DFT results

According to DFT (PBEsol), Mg<sub>2</sub>PdO<sub>4</sub> (Cmmm, no. 65) has a shear sound speed (polycrystalline) of 3.910 km s⁻¹ and a Debye temperature from elastic constants of 583.1 K.

At the DFT (PBEsol) level, CaN2 (I4/mmm) (remark: without LO-TO splitting) shows a highest optical phonon frequency at Γ of 1569 cm^-1.